DFT results

Na2CoIrO4 (Imma) by r2SCAN => V/N 10.1 Å^3/atom
CeFeOsB6 (Imm2, orthorhombic) by the learned potential PET-OMATPES, at its own relaxed structure and not DFT's => MLIP-relaxed volume 9.59 Å^3/atom, E_f (MLIP energies, MLIP-relaxed geometries) -0.442 eV atom⁻¹, MLIP energy above competing phases (MLIP-relaxed structures) 74 meV per atom